First-principles data

Within PBEsol, the point defect Zn$_{\mathrm{Al}}$ (site 4 of 4) in Mo$_3$Al$_8$ [C2/m] (1 in every 24 substituted) is found to have a density of states within about 0.4 eV of the Fermi level of 0.305 states/eV per atom.